| Crystal | Symmetry | Functional | Energy of formation [eV/atom] |
|---|---|---|---|
| ScAlGa | No. 139 | PET-OMat-S (machine-learned potential) | -0.53 |
| K$_{2}$CuIrH$_{6}$ | No. 164 | GGA-PBEsol | -0.32 |